DFT results

- molybdenum ditelluride, freestanding sheet: LDA ionization energy 5.15 eV
- BiPSeTe2, sheet: PBE ionization energy 5.05 eV
- ScGe₂SbS₅, freestanding sheet, ε_biax = +0.5% in plane: PBEsol+SOC (remark: doubtful) ionization energy 6.44 eV
- MoW₂S₃Se₃, freestanding sheet, in-plane uniaxial ε = +1.2%, ⊥ shortest lattice translation: BLYP (remark: doubtful) ionization energy 5.16 eV
- tin diselenide, freestanding sheet: WC ionization energy 5.97 eV
- WMoS2Se2, sheet, +1.6% uniaxial strain along a shortest lattice vector: PBE ionization energy 5.50 eV
- Sn₃S₄Se₂, freestanding sheet, in-plane uniaxial ε = +1.5%, ⊥ shortest lattice translation: PBEsol ionization energy 6.14 eV
- BiScSe₂Te, freestanding sheet: LDA (remark: doubtful) ionization energy 6.36 eV
- Ti₂N₂FBr, freestanding sheet, ε_biax = +0.5% in plane: HSE06 (remark: doubtful) ionization energy 7.14 eV
- antimony trioxide, freestanding sheet: PBEsol ionization energy 5.66 eV
- BiSbSe₃, freestanding sheet: HSE06 (remark: doubtful) ionization energy 5.95 eV
- Bi₂MnTe₄, freestanding sheet: vdW-DF2 ionization energy 5.20 eV